When a substitutional antimony impurity at the aluminum site (SbAl) in sapphire (aluminum oxide) (off-centre Sb configuration, q = -2, n_def = 1 × 10^20 cm^-3, phonon–electron scattering omitted) is calculated with HSE06 (partly with r²SCAN force constants) + T-matrix and Boltzmann transport (remark: the same calculation in r2SCAN missed its lab check on dopants that give free carriers; the defect's scattering is probably a little low; the change in the bonds probably reaches beyond the atoms calculated), the mean phonon scattering rate at 2 THz due solely to defect-induced IFC changes is 2.9 ns⁻¹, the mean phonon scattering rate at 3 THz due solely to defect-induced IFC changes is 16 ns⁻¹, the mean phonon scattering rate at 4 THz due solely to defect-induced IFC changes is 62 ns⁻¹, the mean phonon scattering rate at 6 THz due solely to defect-induced IFC changes is 350 ns⁻¹, the mean phonon scattering rate at 8 THz due solely to defect-induced IFC changes is 250 ns⁻¹ and the mean phonon scattering rate at 12 THz due solely to defect-induced IFC changes is 290 ns⁻¹.
We ran HSE06 (partly with r²SCAN force constants) + T-matrix and Boltzmann transport on a substitutional platinum impurity at the silicon site (PtSi) in 4H-silicon carbide (4H polytype, hexagonal silicon site, q = -1, 3 unpaired spins, without phonon-carrier scattering, defect density 1e20 cm⁻³) (remark: the same calculation in r2SCAN missed its lab check on dopants that give free carriers; the defect's scattering is probably a little low; leaves out scattering by the defect's spin or reorientation; from a small supercell, whose images affect the defect strongly) and found that its mean phonon scattering rate at 2 THz due solely to defect-induced IFC changes is 0.078 ns⁻¹, its mean phonon scattering rate at 3 THz due solely to defect-induced IFC changes is 0.44 ns⁻¹, its mean phonon scattering rate at 4 THz due solely to defect-induced IFC changes is 1.7 ns⁻¹, its mean phonon scattering rate at 6 THz due solely to defect-induced IFC changes is 26 ns⁻¹, its mean phonon scattering rate at 8 THz due solely to defect-induced IFC changes is 140 ns⁻¹ and its mean phonon scattering rate at 12 THz due solely to defect-induced IFC changes is 90 ns⁻¹.